OrbMol (a learned potential, on PBE0 structures) run on the insertion of GaCl into H3Si-AsH2 finished: binding energy of the complex = 14.42 kJ/mol, reaction energy = -39.98 kJ/mol
CCSD(T) at the basis limit run on formation of H3Si–Al(CH3)–NH2 from Al(CH3) and H3Si–NH2 by insertion finished: binding energy of the complex = 28.64 kJ/mol, insertion barrier = 32.81 kJ/mol, reaction energy = -164.56 kJ/mol
CCSD(T) (PySCF, jul-cc-pV(D+d)Z) run on the insertion of SnCl2 into H3Sn-NH2 finished: binding energy of the complex = 111.82 kJ/mol, insertion barrier = 33.09 kJ/mol, reaction energy = -36.69 kJ/mol
CCSD(T) at the basis limit run on insertion reaction of BCl with the H3Si-Cl bond finished: binding energy of the complex = 5.64 kJ/mol, insertion barrier = 31.41 kJ/mol, reaction energy = -228.42 kJ/mol
CCSD(T) at the basis limit run on formation of H3Si–SiH(OH)–PH2 from SiH(OH) and H3Si–PH2 by insertion finished: binding energy of the complex = 31.34 kJ/mol, insertion barrier = 22.70 kJ/mol, reaction energy = -175.95 kJ/mol
OrbMol (a learned potential, on PBE0 structures) run on insertion reaction of SiH(NH2) with the H3Si-Cl bond finished: binding energy of the complex = 10.36 kJ/mol, insertion barrier = 27.49 kJ/mol, reaction energy = -157.01 kJ/mol
OrbMol (a learned potential, on PBE0 structures) run on formation of H3Sn–Ge(OH)2–NH2 from Ge(OH)2 and H3Sn–NH2 by insertion finished: binding energy of the complex = 80.50 kJ/mol, insertion barrier = 13.07 kJ/mol, reaction energy = -91.30 kJ/mol
OrbMol (a learned potential, on PBE0 structures) run on the insertion of AlCl into F3Si-Cl finished: binding energy of the complex = 9.08 kJ/mol, insertion barrier = 79.87 kJ/mol, reaction energy = -100.69 kJ/mol
CCSD(T) at the basis limit run on formation of H3Si–SnHF–PH2 from SnHF and H3Si–PH2 by insertion finished: binding energy of the complex = 59.52 kJ/mol, insertion barrier = 90.73 kJ/mol, reaction energy = -70.98 kJ/mol
CCSD(T) at the basis limit run on formation of H3Si–Al(CH3)–SH from Al(CH3) and H3Si–SH by insertion finished: binding energy of the complex = 14.08 kJ/mol, insertion barrier = 44.45 kJ/mol, reaction energy = -178.32 kJ/mol
CCSD(T) (PySCF, jul-cc-pV(D+d)Z) run on formation of H3Si–GaH–OH from GaH and H3Si–OH by insertion finished: binding energy of the complex = 16.62 kJ/mol, insertion barrier = 62.26 kJ/mol, reaction energy = -65.66 kJ/mol